Computed values

glassy In₂O₃, In atom (bonded to 5 O; 3.59 Å from the defect) at an O vacancy (charge +2; the missing O was bonded to 4 In; nearest metals In at 2.2 Å, In at 2.3 Å, In at 2.3 Å, In at 2.7 Å and In at 3.6 Å) by r2SCAN meta-GGA (remark: not checked against measurements; a learned potential made the glass; includes a lasting rearrangement of the glass; without the cell's charged background, about 0.2 eV higher per unit of positive charge; with the core hole its sign may differ) -> initial-state In 1s binding-energy shift (relative to its element's mean in the defect-free film) -0.26 eV, initial-state In 1s binding-energy shift (relative to the same atom without the defect) -0.29 eV
a-InGaZnO (In:Ga:Zn = 2:2:1), In atom (bonded to 6 O; to 4 O without the defect; 2.77 Å from the defect) at interstitial H (charge -1; as a hydroxyl; nearest metals Zn at 2.4 Å, Zn at 2.5 Å, In at 2.8 Å, In at 2.9 Å and In at 2.9 Å) by r2SCAN meta-GGA (remark: not checked against measurements; a learned potential made the glass; metals trap two of the electrons, and in HSE06 such forms are almost never as stable as charge +1; includes a lasting rearrangement of the glass; without the cell's charged background, about 0.2 eV higher per unit of positive charge; with the core hole its sign may differ) -> initial-state In 1s binding-energy shift (relative to its element's mean in the defect-free film) 0.00 eV, initial-state In 1s binding-energy shift (relative to the same atom without the defect) -0.02 eV
amorphous indium zinc oxide with an atomic In:Zn ratio of 1:3, In atom (bonded to 5 O; 2.07 Å from the defect) at an O vacancy (charge +2; the missing O was bonded to 1 In and 3 Zn; nearest metals In at 2.1 Å, Zn at 2.3 Å, Zn at 2.7 Å, Zn at 3.1 Å and Zn at 3.2 Å) by r2SCAN meta-GGA (remark: not checked against measurements; a learned potential made the glass; without the cell's charged background, about 0.2 eV higher per unit of positive charge; with the core hole its sign may differ) -> initial-state In 1s binding-energy shift (relative to its element's mean in the defect-free film) 0.35 eV, initial-state In 1s binding-energy shift (relative to the same atom without the defect) 0.25 eV
amorphous InGaZnO₄ generated with a cooling rate of 3 K/ps, In atom (with a share of the trapped electrons; neighbours O at 2.04, 2.18, 2.23, 2.34 and 2.59 Å; nearest metal Zn at 2.65 Å; 2.31 Å from the defect) at an O vacancy (charge 0; the missing O was bonded to 1 In, 1 Ga and 2 Zn; nearest metals Zn at 1.4 Å, Zn at 1.7 Å, In at 2.3 Å, Ga at 2.7 Å and Ga at 3.1 Å) by r2SCAN meta-GGA (remark: not checked against measurements; a learned potential made the glass; includes a lasting rearrangement of the glass; with the core hole its sign may differ) -> initial-state In 1s binding-energy shift (relative to its element's mean in the defect-free film) -0.04 eV, initial-state In 1s binding-energy shift (relative to the same atom without the defect) -0.01 eV
a-InGaZnO (In:Ga:Zn = 5:1:3), In atom (bonded to 6 O; 3.64 Å from the defect) at an O vacancy holding one H (charge +1; as H on metal; the missing O was bonded to 3 In and 1 Zn; nearest metals Zn at 1.6 Å, In at 2.1 Å, In at 2.6 Å, Zn at 3.0 Å and In at 3.0 Å) by r2SCAN meta-GGA (remark: not checked against measurements; a learned potential made the glass; without the cell's charged background, about 0.2 eV higher per unit of positive charge; with the core hole its sign may differ) -> initial-state In 1s binding-energy shift (relative to its element's mean in the defect-free film) 0.09 eV, initial-state In 1s binding-energy shift (relative to the same atom without the defect) -0.02 eV
a-InGaZnO (In:Ga:Zn = 3:1:1), In atom (with a share of the trapped electrons; neighbours O at 2.15, 2.18, 2.21, 2.22 and 2.25 Å; nearest metal In at 2.89 Å; 2.55 Å from the defect) at interstitial H (charge -1; as a hydroxyl; nearest metals Zn at 2.3 Å, Zn at 2.5 Å, In at 2.5 Å, In at 2.8 Å and Ga at 3.0 Å) by r2SCAN meta-GGA (remark: not checked against measurements; a learned potential made the glass; metals trap two of the electrons, and in HSE06 such forms are almost never as stable as charge +1; includes a lasting rearrangement of the glass; without the cell's charged background, about 0.2 eV higher per unit of positive charge; with the core hole its sign may differ) -> initial-state In 1s binding-energy shift (relative to its element's mean in the defect-free film) 0.47 eV, initial-state In 1s binding-energy shift (relative to the same atom without the defect) 0.45 eV
a-InGaZnO (In:Ga:Zn = 10:1:1), In atom (with a share of the trapped electrons; neighbours O at 2.16, 2.17, 2.18, 2.23 and 2.33 Å; nearest metal In at 3.15 Å; 2.03 Å from the defect) at an O vacancy (charge 0; the missing O was bonded to 3 In; nearest metals In at 1.9 Å, In at 2.0 Å, In at 2.3 Å, In at 3.5 Å and In at 3.8 Å) by r2SCAN meta-GGA (remark: not checked against measurements; a learned potential made the glass; it may ionize in a larger cell; with the core hole its sign may differ) -> initial-state In 1s binding-energy shift (relative to its element's mean in the defect-free film) 0.17 eV, initial-state In 1s binding-energy shift (relative to the same atom without the defect) 0.60 eV
amorphous indium zinc oxide with an atomic In:Zn ratio of 1:1, In atom (bonded to 6 O; 2.58 Å from the defect) at an O vacancy holding two H (charge +2; as one H on metal and a hydroxyl; the missing O was bonded to 2 In and 1 Zn; nearest metals Zn at 1.9 Å, In at 2.0 Å, In at 2.3 Å, In at 3.2 Å and In at 3.4 Å) by r2SCAN meta-GGA (remark: not checked against measurements; a learned potential made the glass; without the cell's charged background, about 0.2 eV higher per unit of positive charge; with the core hole its sign may differ) -> initial-state In 1s binding-energy shift (relative to its element's mean in the defect-free film) 0.12 eV, initial-state In 1s binding-energy shift (relative to the same atom without the defect) -0.01 eV